HSE06 (relaxed in HSE06) run on F_O in amorphous Ga-Zn oxide (Ga:Zn = 2:1), site: O, original bonds: O–Ga 1.84 Å, O–Ga 1.86 Å, O–Ga 1.89 Å (remark: a learned potential made the glass; not checked against measurements; one site in one model) finished: incorporation energy of ½F₂ into the O vacancy (initial charge 0, final charge +1, Fermi energy at the CBM, negative if exothermic) = -3.77 eV, incorporation energy of ½F₂ into the O vacancy (initial charge +2, final charge +1, Fermi energy at the CBM, negative if exothermic) = -5.04 eV
ωB97M-V//ωB97X-D3(BJ) run on gas-phase release of a singly charged iodine cation from CFClBrI⁺ to form CFClBr (remark: not checked against measurements) finished: energy change on dissociation at 0 K = 2.41 eV
ωB97X-D3(BJ) run on gaseous SbHCl⁻, singlet, anion of: chlorohydridoantimony finished: Hirshfeld atomic charge of Sb = -0.48 e, Hirshfeld atomic charge of H = -0.12 e, Hirshfeld atomic charge of Cl = -0.40 e
hybrid DFT (HSE06) run on Al/Ta co-doped tetragonal HfO₂ (P42/nmc) with 3.12% Al and 3.12% Ta on the cation sites, unstressed, disorder represented by a single Hf₃₀AlTaO₆₄ quasirandom cell (remark: the same calculation in r2SCAN+rVV10 missed its lab check; the tetragonal cell is distorted, and is tetragonal only on average; the cell is held, and may deform if free; functionals disagree widely) finished: ⟨ε^S⟩, static relative permittivity = 27.3, lowest principal low-frequency permittivity at constant strain, electronic plus ionic = 17.1, second-largest principal static permittivity at constant strain = 21.3, greatest principal value of the static relative permittivity tensor at zero strain change = 43.4